Computed values

Compound, Functional, Remark, Result
rhombohedral Ba2NF (10-11) grown on tetragonal Bi2O2Se (101), r²SCAN+rVV10, -, work of interfacial separation 1.52 J m-2; shortest nearest-neighbour distance across the interface 2.22 Å; interface dipole potential -2.67 eV
cubic ZnSe2 (100) grown on cubic KHgF3 (100), r²SCAN+rVV10, -, work of interfacial separation 1.27 J m-2; shortest nearest-neighbour distance across the interface 1.90 Å; interface dipole potential 0.175 eV
rhombohedral Ni3S2 (10-11) grown on cubic SrN2O6 (100), r²SCAN+rVV10, this method failed a lab check: work of separation, work of interfacial separation 0.334 J m-2
cubic LuMg (100) grown on rhombohedral Ga2O3 (01-12), r²SCAN+rVV10, this method failed a lab check: work of separation, work of interfacial separation 3.90 J m-2
I4/mmm Pa(110) on Pm-3m Cu3Au(111), r²SCAN+rVV10, -, work of interfacial separation 3.19 J m-2; shortest nearest-neighbour distance across the interface 2.77 Å; contact potential -1.18 eV
Fm-3m LaBi(100) on P4/mmm Ba2Nb5O9(001), r²SCAN+rVV10, -, work of interfacial separation 0.990 J m-2; shortest nearest-neighbour distance across the interface 2.69 Å; contact potential 0.708 eV
"Fm-3m Co(111) on Pm-3m LaPd3(110), fit 3", r²SCAN+rVV10, -, work of interfacial separation 3.29 J m-2; shortest nearest-neighbour distance across the interface 2.49 Å; contact potential 1.07 eV
hexagonal AlN (10-10) grown on 2H delafossite AgAlO2 (11-20), r²SCAN+rVV10, -, work of interfacial separation 2.55 J m-2; shortest nearest-neighbour distance across the interface 1.83 Å; interface dipole potential 0.723 eV
"cubic Na2S (111) grown on tetragonal CuInS2 (110), lattice match 2", r²SCAN+rVV10, -, work of interfacial separation 0.493 J m-2; shortest nearest-neighbour distance across the interface 2.53 Å; interface dipole potential -2.17 eV
monoclinic LuTaO4 (010) grown on antifluorite Na2O (111), r²SCAN+rVV10, -, work of interfacial separation 0.398 J m-2; shortest nearest-neighbour distance across the interface 2.36 Å; interface dipole potential 0.795 eV
tetragonal BaCu2O2 (112) grown on orthorhombic La4O4Se3 (100), r²SCAN+rVV10, -, work of interfacial separation 0.976 J m-2; shortest nearest-neighbour distance across the interface 2.21 Å; interface dipole potential 0.874 eV
Pbca HfO2(010) on R-3m CaCN2(01-12), r²SCAN+rVV10, -, work of interfacial separation 1.30 J m-2; shortest nearest-neighbour distance across the interface 2.17 Å; interface dipole potential 2.06 eV
face-centered cubic Pb (100) grown on orthorhombic Ca2Ge (001), r²SCAN+rVV10, this method failed a lab check: work of separation, work of interfacial separation 1.10 J m-2
hexagonal Hf3Al3C5 (0001) grown on tetragonal MnF2 (101), r²SCAN+rVV10, this method failed a lab check: work of separation, work of interfacial separation 2.08 J m-2
cubic RbH (100) grown on cubic GeTe (100), r²SCAN+rVV10, -, work of interfacial separation 0.300 J m-2; shortest nearest-neighbour distance across the interface 3.70 Å; interface dipole potential -0.928 eV
bixbyite-type Sc2O3 (110) with a Ba (110) overlayer, r²SCAN+rVV10, this method failed a lab check: a work of adhesion's change between two substrates, work of separation (WoS) 0.950 J m-2; adhesion work (no more than twice the surface energy of the metal) 0.798 J m-2; contact angle 0 °
body-centered cubic Na (100) grown on cubic SrPd2 (100), r²SCAN+rVV10, -, work of interfacial separation 1.27 J m-2; shortest nearest-neighbour distance across the interface 2.76 Å; contact potential -1.20 eV
t-ZrO2 (101) grown on tetragonal Ba2PbO4 (112), r²SCAN+rVV10, -, work of interfacial separation 1.59 J m-2; shortest nearest-neighbour distance across the interface 2.03 Å; interface dipole potential 1.52 eV
orthorhombic Zr2Se (100) grown on hexagonal YSi2 (11-20), r²SCAN+rVV10, -, work of interfacial separation 1.57 J m-2; shortest nearest-neighbour distance across the interface 2.61 Å; contact potential 0.147 eV
"tetragonal Sr3Ti2O7 (001) grown on cubic Si (110), lattice match 3", r²SCAN+rVV10, -, work of interfacial separation 1.11 J m-2; shortest nearest-neighbour distance across the interface 1.69 Å; interface dipole potential -3.85 eV
"tetragonal TaP (101) grown on orthorhombic ScAlN2 (100) [wurtzite (11-20)], lattice match 2", r²SCAN+rVV10, this method failed a lab check: work of separation, work of interfacial separation 2.58 J m-2
cubic HfPdSn (100) grown on cubic SrZrO3 (100), r²SCAN+rVV10, -, work of interfacial separation 1.62 J m-2; shortest nearest-neighbour distance across the interface 2.11 Å; interface dipole potential 2.26 eV
"orthorhombic PtSi (100) grown on cubic NiMnSb (111), lattice match 2", r²SCAN+rVV10, -, work of interfacial separation 3.59 J m-2; shortest nearest-neighbour distance across the interface 2.17 Å; contact potential 0.959 eV
hexagonal Ta5N6 (0001) grown on trigonal La2O3 (0001), r²SCAN+rVV10, this method failed a lab check: work of separation, work of interfacial separation 1.54 J m-2